* an isolated pair of neutral He and Sn atoms, lowest electronic state found, classical scattering by the repulsive part of the potential, by centre-of-mass energy: scalar-relativistic PBE0 (remark: not checked against measurements) σ$_{MT}$(E = 100 eV) 1.78 Å², σ$_{MT}$(E = 300 eV) 0.875 Å², σ$_{MT}$(E = 1000 eV) 0.357 Å², σ$_{MT}$(E = 3000 eV) 0.132 Å²